First-principles data

Compound  Symmetry  System  Functional  Remark  Electron affinity [eV]  expt.
BiSb3Te4Se2  -  sheet  LDA  doubtful  4.6  -
wulfenite (PbMoO4)  I4_1/a, No. 88  (0 0 1) surface plane, 15.4 Å film  HSE06@PBE  -  3.9  -
In2AlAs3 (1 0 0)  I-4m2, No. 119  6.3 Å film  GGA-PBE  -  4.6  -
InGaPAs (11-20)  R3m, No. 160  6.2 Å film  PBEsol+D3(BJ)  -  4.5  -
Cs2TeI6  Fm-3m  (111) surface, 13.4 Å film  GGA-PBEsol  -  4.3  -
4H-ZnS (10-10)  P6_3mc, No. 186  13.3 Å film  PBEsol+D3  -  3.9  ZnS (cubic, F-43m): electron affinity 3.9 eV (298 K)
Zn2SSe (11-20)  P3m1, No. 156  5.9 Å film  RPBE  -  3.4  -
BiI3  -  sheet  GGA-PBEsol  -  3.9  -
CaZn2Sb2  P-3m1  (11-20) surface, 4.5 Å film  GGA-PBE  -  3.3  -
InTe  P6_3/mmc, No. 194  two-dimensional crystal, 2 layers  r2SCAN+D3(BJ)  -  4.0  -
SnSiO4 (1 0 0)  P-42_1m, No. 113  9.1 Å film  PW91  -  5.6  -
Pb2SSe (1 0 0)  P4/nmm, No. 129  4.2 Å film  HSE06@PBE  -  3.0  -
Ga2AlAs3 (0 1 0)  Imm2, No. 44  6.1 Å film  BLYP+D3(BJ)  -  4.4  -
Cd2SiO4 (0 1 0)  Pbam, No. 55  4.9 Å film  GGA-PBE  -  4.4  -
AlN (1 1 0)  F-43m, No. 216  10.8 Å film  PBEsol+D3(BJ)  -  3.1  AlN (P63mc): electron affinity 1.9 eV
ScCu2InO4 (11-20)  P-3m1, No. 164  8.1 Å film  WC  -  3.6  -
MgHgO2 (11-20)  P3m1, No. 156  5.1 Å film  GGA-PBE  -  3.6  -
LiI  -  (110)-oriented film, about 10 Å thick  GGA-PBEsol  -  2.1  -
chalcopyrite AgInSe2 (1 1 0)  I-42d, No. 122  4.4 Å film  HSE  -  3.8  -
Pb3C2Ge  P3m1  (11-20) surface, 4.0 Å film  LDA  -  4.4  -
InGaO3 (0001)  R-3, No. 148  19.1 Å film  PBE+D3(BJ)  -  4.7  -
BP  -  neutral B-on-P antisite defect (B_P) in a sheet, 32-atom cell  LDA  -  5.4  -
ilmenite-type ZnSnO3 (0001)  -  9.5 Å film  GGA-PBE  -  4.9  -
zincblende SiGe (1 1 0)  -  7.9 Å film, hydrogen-capped  r²SCAN  -  3.2  -